CsTlSe2 [I4/mcm, No. 140]
functional: r²SCAN+rVV10
theoretical density: 6.15 g/cm³
energy above the lowest-energy combination of other phases: 11 meV/atom
cohesion energy: 2.97 eV/atom